Simulation summary

CuPtCrO4 in P4_122, tetragonal
functional: r2SCAN+U
net spin moment: 0.00 μB per atom

Al2GeO5 in Cmcm, orthorhombic
functional: r2SCAN
net spin moment: 0.00 μB per atom